Computed values

H elimination from cyclo[C(CH2CH3)(SiH3)CHCHCHCH]* to give cyclo[C(CH2CH3)(SiH2)CHCHCHCH]* + H* on the Si-terminated (011) face of IrSi (b < a < c) by harmonic transition-state theory on r2SCAN+rVV10//rev-vdW-DF2 (remark: the same calculation in rev-vdW-DF2 missed its lab check on barriers; a much lower path may exist; it probably has a faster way to split; only an estimate, as no saddle converged) => log10(kf/s⁻¹) at 200 °C -1.0, log10(kf/s⁻¹) at 300 °C 1.5, log10(kf/s⁻¹) at 400 °C 3.2, log10(k_rev/s⁻¹) at 300 °C, per site at unit coverages -13.6, log10 γ at 300 °C, γ = reaction probability per gas-surface collision -0.1
reaction Ir(hfac)* → Ir(CF3C(O)CC(CF3)O)* + H* on Ir(111), hfac: hexafluoroacetylacetonate by harmonic transition-state theory on r2SCAN+rVV10//rev-vdW-DF2 (remark: the same calculation in rev-vdW-DF2 missed its lab check on barriers) => log10(kf/s⁻¹) at 200 °C 3.4, log10(kf/s⁻¹) at 300 °C 5.0, log10(kf/s⁻¹) at 400 °C 6.1, log10(k_rev/s⁻¹) at 300 °C, per site at unit coverages 1.2
H-elimination step cyclo[CCCH2CH2CCHCHCH2]* → cyclo[CCCH2CHCCHCHCH2]* + H* on an Rh(211) slab by harmonic transition-state theory on RPBE//rev-vdW-DF2 => log10(kf/s⁻¹) at 200 °C 6.7, log10(kf/s⁻¹) at 300 °C 7.8, log10(kf/s⁻¹) at 400 °C 8.6, log10(k_rev/s⁻¹) at 300 °C, per site at unit coverages 6.4
SiBrCl3* → SiBrCl2* + Cl* on the Si-terminated tetragonal WSi2(112) surface by harmonic transition-state theory on rev-vdW-DF2 (remark: this method missed its lab check on barriers; a lower path, on which other bonds change too, may exist) => log10(kf/s⁻¹) at 200 °C 5.9, log10(kf/s⁻¹) at 300 °C 7.2, log10(kf/s⁻¹) at 400 °C 8.2, log10(k_rev/s⁻¹) at 300 °C, per site at unit coverages -6.5, log10 γ at 300 °C, γ = reaction probability per gas-surface collision -5.8